{"compound": "Y2ScAlN4", "space_group": "P2/m", "method": "r²SCAN", "volume [Å³ per atom]": 12.3}
{"compound": "ilmenite-type NaNbO3", "space_group": "R-3", "system": "(10-11) surface, 17.7 Å film", "method": "HSE06@PBE", "electron affinity [eV]": 1.89}